polar orthorhombic (Pca2_1) HfO2, Si on 6.25% of cation sites, uncompensated O vacancies on 1.56% of O sites, cell and ions relaxed to zero stress, single Hf30Si2O63 SQS cell
functional: DFT (LDA)
remark: not checked against measurements
average clamped static dielectric constant: 22.7
average ion-clamped dielectric constant ε∞: 5.36
ε11^S (static, a = long axis): 19.0
low-frequency dielectric constant along [010], clamped cell: 25.1
κ along the polar axis c (static, fixed strain): 24.0

BaTiO3 perovskite (2 Ta_Ti + 1 Ba vacancy per 8 f.u.), most stable configuration found, fully relaxed cell, monoclinic Cm, pseudocubic a ≤ b ≤ c, monodomain, constant strain, T = 0 K
functional: r²SCAN+rVV10 with PBEsol's Born charges and ε∞
remark: this method missed its lab check; the cell is polar, so this may be a frozen ferroelectric's response
average static dielectric constant: 92.2
static κ along the a axis: 110
static dielectric tensor component εbb: 110
zero-frequency relative permittivity for E ∥ c: 55.6

gadolinium-doped HfO2 in the polar Pca2_1 phase, Gd on 6.25% of cation sites with compensating V_O on 1.56% of O sites, (111)-oriented film at -3% biaxial strain, single Hf30Gd2O63 special quasirandom structure
functional: DFT (r2SCAN)
remark: not checked against measurements
average clamped static dielectric constant: 21.2
εzz^S (static, z along the film normal): 23.0
average ion-clamped dielectric constant ε∞: 4.68
ε11^S (static, a = long axis): 18.5
low-frequency dielectric constant along [010], clamped cell: 21.9
κ along the polar axis c (static, fixed strain): 23.0

TiO2 (anatase, 16 f.u.) with Ti partially replaced by 1 Al and 1 V, lowest in energy of the arrangements tried, relaxed to σij = 0, P1 space group, ideal anatase frame with a ≤ b, one domain, fixed-strain response at 0 K
functional: r²SCAN+rVV10 with PBEsol's Born charges and ε∞
remark: this method missed its lab check; the cell is polar, so this may be a frozen ferroelectric's response
average static dielectric constant: 42.9
static κ along the a axis: 50.3
static dielectric tensor component εbb: 48.9
zero-frequency relative permittivity for E ∥ c: 29.6

monoclinic (P21/c) Hf0.5Zr0.5O2 with La on 6.25% and Ti on 3.12% of cation sites and compensating vacancies on 1.56% of O sites, cell and ions relaxed to zero stress, single Zr15Hf14La2TiO63 SQS cell
functional: hybrid DFT (HSE06)
average clamped static dielectric constant: 19.4
smallest principal component of the clamped static dielectric tensor: 16.8
intermediate principal value of the clamped static dielectric tensor: 19.9
maximum principal static dielectric constant, strain-clamped: 21.6

P42/nmc tetragonal ZrO2 containing 6.25% tellurium on the metal sites, cell and ions relaxed to zero stress, single Zr30Te2O64 SQS cell
functional: DFT (LDA)
remark: the same calculation in r2SCAN+rVV10 missed its lab check
average clamped static dielectric constant: 46.0
smallest principal component of the clamped static dielectric tensor: 25.6
intermediate principal value of the clamped static dielectric tensor: 54.4
maximum principal static dielectric constant, strain-clamped: 57.9

TiO2 (anatase, 8 f.u.) with Ti partially replaced by 2 Ga and 2 Ta, lowest-energy configuration found, relaxed to zero stress, space group C2/m, parent anatase axes with a ≤ b, single domain at 0 K and constant strain
functional: DFT (LDA)
remark: the same calculation in r2SCAN+rVV10 missed its lab check
average static dielectric constant: 28.1
static κ along the a axis: 33.5
static dielectric tensor component εbb: 31.8
zero-frequency relative permittivity for E ∥ c: 19.1

P21/c HfO2 with 18.8% of the cations replaced by Cr, charge-balanced by O vacancies at 4.69% site concentration, cell and ions relaxed to zero stress, single Hf26Cr6O61 SQS cell
functional: DFT (LDA)
remark: the gap is narrow, which makes responses unsure
average clamped static dielectric constant: 17.6
smallest principal component of the clamped static dielectric tensor: 14.8
intermediate principal value of the clamped static dielectric tensor: 18.4
maximum principal static dielectric constant, strain-clamped: 19.5

strontium-doped ZrO2 in the polar Pca2_1 phase, Sr on 3.12% of cation sites with compensating V_O on 1.56% of O sites, (111)-oriented film at +2% biaxial strain, single Zr31SrO63 special quasirandom structure
functional: DFT (LDA)
remark: not checked against measurements
average clamped static dielectric constant: 27.5
εzz^S (static, z along the film normal): 27.2
average ion-clamped dielectric constant ε∞: 5.42
ε11^S (static, a = long axis): 22.9
low-frequency dielectric constant along [010], clamped cell: 28.9
κ along the polar axis c (static, fixed strain): 30.7

rutile TiO2, (111) film strained 25% of the way to the lattice of IrO2, space group C2/m, the ideal rutile cell's axes a ≤ b, single domain at 0 K and fixed strain
functional: r²SCAN+rVV10 with PBEsol's Born charges and ε∞
remark: this method missed its lab check; its symmetry isn't settled; undoped rutile TiO2 comes out much too soft
average static dielectric constant: 292
static εr perpendicular to the film surface: 321
static κ along the a axis: 230
static dielectric tensor component εbb: 230
zero-frequency relative permittivity for E ∥ c: 416

HfO2 in the tetragonal P42/nmc phase with 9.38% anion-site N substitution and compensating vacancies on 4.69% of the O sites, σ = 0, Hf32O55N6 supercell
functional: DFT (r2SCAN)
remark: the same calculation in r2SCAN+rVV10 missed its lab check; the tetragonal cell is distorted, and is tetragonal only on average; the cell is held, and may deform if free; functionals disagree widely; the atoms moved further after the cell was relaxed, which leaves some stress
average clamped static dielectric constant: 34.7
smallest principal component of the clamped static dielectric tensor: 21.9
intermediate principal value of the clamped static dielectric tensor: 31.3
maximum principal static dielectric constant, strain-clamped: 50.9

rutile-structured TiO2 with Ti-site Sn substitution (1 in 16 f.u.), stress-free, space group Fmmm, the ideal rutile cell's axes a ≤ b, single domain at 0 K and fixed strain
functional: r²SCAN+rVV10 with PBEsol's Born charges and ε∞
remark: this method missed its lab check; functionals disagree over twofold along one direction; functionals disagree on whether it's polar; undoped rutile TiO2 comes out much too soft
average static dielectric constant: 560
static κ along the a axis: 580
static dielectric tensor component εbb: 580
zero-frequency relative permittivity for E ∥ c: 520

monoclinic (P21/c) HfO2 with C on 6.25% of the cation sites, stress-free, one quasi-random Hf30C2O64 cell
functional: r²SCAN+rVV10
average clamped static dielectric constant: 16.2
smallest principal component of the clamped static dielectric tensor: 14.2
intermediate principal value of the clamped static dielectric tensor: 16.8
maximum principal static dielectric constant, strain-clamped: 17.5

polar orthorhombic (Pca21) HfO2 with uncompensated vacancies on 3.12% of the O sites, (001) film at -2% biaxial strain, Hf32O62 cell
functional: DFT (r2SCAN)
remark: not checked against measurements
average clamped static dielectric constant: 20.4
εzz^S (static, z along the film normal): 21.3
average ion-clamped dielectric constant ε∞: 5.06
ε11^S (static, a = long axis): 18.2
low-frequency dielectric constant along [010], clamped cell: 21.7
κ along the polar axis c (static, fixed strain): 21.3

tetragonal polymorph of ZrO2 (P42/nmc) with 3.12% of its cation sites taken by Mg and 3.12% by Mo, cell and ions relaxed to zero stress, single Zr30MgMoO64 SQS cell
functional: r²SCAN+rVV10
remark: this method missed its lab check
average clamped static dielectric constant: 44.1
smallest principal component of the clamped static dielectric tensor: 19.6
intermediate principal value of the clamped static dielectric tensor: 55.1
maximum principal static dielectric constant, strain-clamped: 57.6

tetragonal (P42/nmc) Hf0.5Zr0.5O2 with Sr on 6.25% of the cation sites and compensating vacancies on 3.12% of the O sites, stress-free, one quasi-random Hf15Zr15Sr2O62 cell
functional: hybrid DFT (HSE06)
remark: the same calculation in r2SCAN+rVV10 missed its lab check; the tetragonal cell is distorted, and is tetragonal only on average
average clamped static dielectric constant: 31.2
smallest principal component of the clamped static dielectric tensor: 26.9
intermediate principal value of the clamped static dielectric tensor: 30.2
maximum principal static dielectric constant, strain-clamped: 36.6

Pca2₁ ZrO2 with 6.25% Y on cation sites and 3.12% F on anion sites, cell and ions relaxed to zero stress, single Zr30Y2O62F2 SQS cell
functional: r²SCAN+rVV10
average clamped static dielectric constant: 24.4
ε11^S (static, a = long axis): 20.8
low-frequency dielectric constant along [010], clamped cell: 25.9
κ along the polar axis c (static, fixed strain): 26.3

perovskite-structured SrTiO3, (110) film clamped to the lattice of SrIrO3, space group Cc, pseudocubic axes a ≤ b, single domain at 0 K and fixed strain
functional: r²SCAN+rVV10 with PBEsol's Born charges and ε∞
remark: this method missed its lab check; a very soft mode makes the permittivity uncertain normal to the film; the cell is polar, so this may be a frozen ferroelectric's response; its symmetry isn't settled; omits the quantum motion that keeps real SrTiO3 non-polar
average static dielectric constant: 680
static εr perpendicular to the film surface: 560
static κ along the a axis: 1020
static dielectric tensor component εbb: 920
zero-frequency relative permittivity for E ∥ c: 107

perovskite-structured SrZrO3, -1% biaxially strained (001) film, P21/m structure, pseudo-cubic axes a ≤ b, single-domain fixed-strain response at 0 K
functional: DFT-PBEsol
remark: not checked against measurements
average static dielectric constant: 35.5
static εr perpendicular to the film surface: 40.0
static κ along the a axis: 30.7
static dielectric tensor component εbb: 35.7
zero-frequency relative permittivity for E ∥ c: 40.0

TiO2 in the anatase structure with Ti-site substitution of 1 Ce per 8 f.u., stress-free, space group Cmm2, the ideal anatase cell's axes a ≤ b, single domain at 0 K and fixed strain
functional: r²SCAN+rVV10 with PBEsol's Born charges and ε∞
remark: this method missed its lab check; a very soft mode makes the permittivity uncertain along one axis; functionals give different space groups; the cell is polar, so this may be a frozen ferroelectric's response
average static dielectric constant: 122
static κ along the a axis: 228
static dielectric tensor component εbb: 111
zero-frequency relative permittivity for E ∥ c: 25.2

(W, N) co-doped anatase TiO2 (1 W_Ti + 2 N_O in 8 f.u.), minimum-energy arrangement among those tried, cell and ions relaxed to zero stress, Cm, a ≤ b along the undistorted anatase axes, single-domain state, fixed cell, 0 K
functional: DFT (LDA)
remark: the same calculation in r2SCAN+rVV10 missed its lab check
average static dielectric constant: 43.2
static κ along the a axis: 48.0
static dielectric tensor component εbb: 54.0
zero-frequency relative permittivity for E ∥ c: 27.5

tetragonal (P42/nmc) phase of Hf0.5Zr0.5O2 doped with Al on 6.25% of cation sites, with 1.56% of the O sites vacant for charge compensation, εxx = εyy = -1% referred to the polar phase's (111) plane, this phase's own lowest-energy orientation, one SQS realization, Hf15Zr15Al2O63
functional: DFT (r2SCAN)
remark: the same calculation in r2SCAN+rVV10 missed its lab check; the tetragonal cell is distorted, and is tetragonal only on average
average clamped static dielectric constant: 37.0
static κ normal to the film at fixed strain, fourfold axis about 55° off the film normal: 38.1
smallest principal component of the clamped static dielectric tensor: 19.5
intermediate principal value of the clamped static dielectric tensor: 44.1
maximum principal static dielectric constant, strain-clamped: 47.5

tetragonal (P42/nmc) phase of HfO2 doped with Ca on 6.25% of cation sites, with 3.12% of the O sites vacant for charge compensation, εxx = εyy = 0% referred to the polar phase's (111) plane, this phase's own lowest-energy orientation, one SQS realization, Hf30Ca2O62
functional: r²SCAN+rVV10
remark: this method missed its lab check; the tetragonal cell is distorted, and is tetragonal only on average
average clamped static dielectric constant: 27.4
static κ normal to the film at fixed strain, fourfold axis about 55° off the film normal: 27.4
smallest principal component of the clamped static dielectric tensor: 22.8
intermediate principal value of the clamped static dielectric tensor: 27.3
maximum principal static dielectric constant, strain-clamped: 32.1

Pca2₁ HfO2 with 3.12% Gd on cation sites and 1.56% F on anion sites, cell and ions relaxed to zero stress, single Hf31GdO63F SQS cell
functional: hybrid DFT (HSE06)
average clamped static dielectric constant: 20.8
ε11^S (static, a = long axis): 18.3
low-frequency dielectric constant along [010], clamped cell: 22.4
κ along the polar axis c (static, fixed strain): 21.6

tetragonal (P42/nmc) ZrO2 with Y on 6.25% of the cation sites, Ti on 3.12% of the cation sites and compensating vacancies on 1.56% of the O sites, stress-free, one quasi-random Zr29Y2TiO63 cell
functional: DFT (r2SCAN)
remark: the same calculation in r2SCAN+rVV10 missed its lab check
average clamped static dielectric constant: 41.0
smallest principal component of the clamped static dielectric tensor: 21.2
intermediate principal value of the clamped static dielectric tensor: 46.9
maximum principal static dielectric constant, strain-clamped: 54.7

tetragonal (P42/nmc) Hf0.5Zr0.5O2 with Ba on 3.12% of the cation sites and compensating vacancies on 1.56% of the O sites, clamped to the polar phase's (001) plane at 0% biaxial strain, in its own lowest orientation, one quasi-random Zr16Hf15BaO63 cell
functional: DFT (LDA)
remark: the same calculation in r2SCAN+rVV10 missed its lab check; the tetragonal cell is distorted, and is tetragonal only on average
average clamped static dielectric constant: 32.9
out-of-plane static permittivity at fixed strain, fourfold axis in plane: 34.4
smallest principal component of the clamped static dielectric tensor: 29.3
intermediate principal value of the clamped static dielectric tensor: 32.9
maximum principal static dielectric constant, strain-clamped: 36.3

tetragonal (P42/nmc) Hf0.5Zr0.5O2 with Sr on 3.12% of the cation sites and compensating vacancies on 1.56% of the O sites, clamped to the polar phase's (001) plane at -1% biaxial strain, in its own lowest orientation, one quasi-random Zr16Hf15SrO63 cell
functional: r²SCAN+rVV10
remark: this method missed its lab check; linear only in small fields
average clamped static dielectric constant: 59.5
out-of-plane static permittivity at fixed strain, fourfold axis in plane: 85.1
smallest principal component of the clamped static dielectric tensor: 20.8
intermediate principal value of the clamped static dielectric tensor: 62.5
maximum principal static dielectric constant, strain-clamped: 95.1

polar orthorhombic (Pca21) HfO2 with Ti on 6.25% of the cation sites, (001) film at -2% biaxial strain, one quasi-random Hf30Ti2O64 cell
functional: DFT (r2SCAN)
remark: not checked against measurements
average clamped static dielectric constant: 21.7
εzz^S (static, z along the film normal): 22.6
average ion-clamped dielectric constant ε∞: 4.86
ε11^S (static, a = long axis): 19.4
low-frequency dielectric constant along [010], clamped cell: 23.1
κ along the polar axis c (static, fixed strain): 22.6

anatase TiO2 with 1 Ta for Ti and 1 N for O in 16 formula units, lowest arrangement found, stress-free, space group Pm, the ideal anatase cell's axes a ≤ b, single domain at 0 K and fixed strain
functional: DFT-PBEsol
remark: the same calculation in r2SCAN+rVV10 missed its lab check
average static dielectric constant: 52.6
static κ along the a axis: 61.3
static dielectric tensor component εbb: 67.7
zero-frequency relative permittivity for E ∥ c: 28.9

scandium and tungsten co-doped HfO2, monoclinic P21/c polymorph, 6.25% and 3.12% of cation sites respectively, cell and ions relaxed to zero stress, single Hf29Sc2WO64 SQS cell
functional: DFT (r2SCAN)
average clamped static dielectric constant: 18.2
smallest principal component of the clamped static dielectric tensor: 14.8
intermediate principal value of the clamped static dielectric tensor: 18.9
maximum principal static dielectric constant, strain-clamped: 20.9

polar orthorhombic (Pca21) ZrO2 with Ce on 6.25% of the cation sites, with the dopants filling adjacent cation planes in turn, normal to the polar phase's b axis, stress-free, Zr30Ce2O64 cell
functional: DFT (LDA)
average clamped static dielectric constant: 26.1
ε11^S (static, a = long axis): 22.2
low-frequency dielectric constant along [010], clamped cell: 27.8
κ along the polar axis c (static, fixed strain): 28.1

P21/c Hf0.5Zr0.5O2 with 6.25% of the cations replaced by Ga, charge-balanced by O vacancies at 1.56% site concentration, cell and ions relaxed to zero stress, single Hf15Zr15Ga2O63 SQS cell
functional: DFT-PBEsol
average clamped static dielectric constant: 19.3
smallest principal component of the clamped static dielectric tensor: 16.2
intermediate principal value of the clamped static dielectric tensor: 20.0
maximum principal static dielectric constant, strain-clamped: 21.6